Calculated properties

Formula	System	Functional	Remark	Areal number density of film N to electrode Sr contacts [per nm²]	Minimum distance between N in the film and Sr in the electrode [angstrom]	Average N(film)–Sr(electrode) bond length [angstrom]	Areal number density of film Ga to electrode Sr contacts [per nm²]	Minimum distance between Ga in the film and Sr in the electrode [angstrom]	Average Ga(film)–Sr(electrode) bond length [angstrom]
thin-film GaN(0001) capacitor (wurtzite phase, SrO-terminated SrNbO3(001) electrodes, short-circuited)	8 cation planes thick, cubic perovskite SrNbO3 strained to fit the film, abrupt single-domain model, at the interface that the polarization points away from	r²SCAN+rVV10	not checked against measurements; an electrode reconstructed	17.7	2.43	2.63	17.7	2.82	3.21